Crystal; Space group; Method; B_0 [GPa]
Y2Fe2C3; C2/m; r2SCAN meta-GGA; 132
LaPd4Si12; Im-3; r2SCAN meta-GGA; 125